Calculated properties

[BEEF-vdW] GaNbO4 (F-43m): VRH Poisson's ratio = 0.413, polycrystalline longitudinal sound velocity = 6.581 km s⁻¹, isotropic aggregate VS = 2.535 km s⁻¹, ΘD (elastic) = 290.2 K